First-principles data

Crystal & Symmetry & System & Theory & Result \\
\hline
BeAl2GeAs4 & I-42m & interstitial H & the study of a defect (r²SCAN, against HSE06's band edges) & defect's formation energy in mid-gap, under the growth that favours it 1.85 eV \\
Zn2SnSiAs4 & I-4 & - & G0W0 with spin-orbit coupling & calculated band gap 1.39 eV \\